HSE06 on r2SCAN geometries gives 90° Shockley partial dislocation with an Cu interstitial in Ge [Fd-3m] (Burgers vector 1/6⟨112⟩, line along ⟨110⟩, glide plane (111), core structure: glide set, with the single-period reconstruction, one defect per 16.1 Å of line) (remark: the same calculation in r2SCAN missed its lab check in Si; the clean core has a lower form, which was corrected for; an electronic state is unsure) a binding energy to the dislocation (positive if they attract, Fermi level 0.04 eV above the valence band) of 0.49 eV and a binding energy to the dislocation (positive if they attract, Fermi level 0.61 eV above the valence band) of 1.11 eV.
r2SCAN+rVV10//rev-vdW-DF2 gives the splitting of Co(CH2CHCH2)(CO)3* into Co(CH2CHCH2)(CO)2* and CO* on the silicon-terminated (111) face of CoSi2 already carrying 8.1 adsorbed chlorine atoms per square nanometer (supercell area of 1.49 nm²) (remark: the same calculation in rev-vdW-DF2 missed its lab check on clean surfaces' barriers; the layer rearranges into a higher form than its reference, and a lower one may exist; the barrier may be far too high, as the top wasn't joined to the reactant; any barrier to entering the layer is left out; no saddle, as the path falls straight to the products) an energy of the proposed path's top relative to the gas-phase reactant of 0.03 eV.
RPBE predicts that Zn_5/TiN(100) (clean surface) (lowest-lying isomer found, unreacted with the support) (remark: the same calculation in r2SCAN+rVV10 missed its lab check; a larger cell may hold a lower, longer shape) has an energy per atom relative to the bulk metal of 0.58 eV, a binding energy per atom against free atoms (positive if bound) of 0.16 eV and an energy to split into adsorbed clusters of 3 and 2 atoms of 0.33 eV.
r2SCAN+rVV10 gives Mg_5/RuO2(110) (clean surface) (no reaction with the surface) (remark: this method missed its lab check; a larger cell may hold a lower, longer shape; rests on an intact structure that is metastable against reacting with the surface; the slab's magnetism may be an artefact) an energy of the heaped or upright form less the flat-lying form of 1.65 eV.
LAK on r2SCAN geometries gives an O atom (bonded to 1 In and 2 Ga; 2.88 Å from the defect) at an O vacancy holding two H (charge +2; as one H on metal and a hydroxyl; the missing O was bonded to 1 In and 2 Ga; nearest metals Ga at 1.9 Å, In at 2.1 Å, Ga at 2.5 Å, In at 3.1 Å and Ga at 3.5 Å) in non-crystalline In–Ga–Zn oxide with [In]:[Ga]:[Zn] = 2:3:1 (remark: such values missed their lab check; a learned potential made the glass) a quadrupole coupling C_Q of ¹⁷O of 3.87 MHz.
r²SCAN gives Cu_Si at the coincidence-site-lattice interface between Si-terminated CoSi2(111) and bcc Ta(110) (substitution at the most compressed Si site, one solute atom every 1.22 nm², surface cells coinciding 5:8, rotation angle 24.7°, Ta strained 0.5%/-1.5%) (remark: not checked against measurements; an idealized interface, with no sites tried inside the Ta) a segregation energy from a substitutional site in bulk CoSi2 (negative if bound) of -0.42 eV.
RPBE//rev-vdW-DF2 predicts that the reaction RhCl(PF3)2* → RhCl(PF3)* + PF3* on Rh(100) (remark: it probably has a faster way to split) has an energy of the transition state relative to the gas-phase reactant of -2.03 eV.
ωB97X-D3(BJ) predicts that gaseous Rh(cyclo[C(CHCH3)CHCHCHCH])(CO)2 has a dipole moment of 2.26 D.